DFT results

Calculations on the reaction H* + H* → H2(g) (recombinative desorption) at neighbouring atoms of two dimers in one row (Si-H and Si-H) on H-covered Si(001)-2×1, calculated in a cell of four dimers (1.18 nm² cell) with transition-state theory on r²SCAN+rVV10 (remark: this method missed its lab check on barriers) yield a log10 of the rate constant of crossing the barrier in s⁻¹ (400 °C) of -3.1, a log10 of the rate constant of crossing the barrier in s⁻¹ (600 °C) of 0.8, a log10 of the rate constant of crossing the barrier in s⁻¹ (800 °C) of 3.3 and a log10 of the rate constant of crossing the barrier in s⁻¹ (1000 °C) of 5.1.